With PBEsol, we obtain for Re3Ta5 (P4/mmm, tetragonal) a wavenumber of the lowest-lying optical phonon at the Brillouin zone centre (negative if imaginary) of 69.45 cm^-1. With PBEsol, we obtain for ordered Rb0.5K0.5P3 (I422, tetragonal) a theoretical density of 2.106 g/cm^3, a mean nearest-neighbour distance of 2.347 Å, a unit-cell parameter a of 7.536 Å, a c-axis lattice parameter of 8.619 Å and an average first-shell bond length around the P site of 1.964 Å.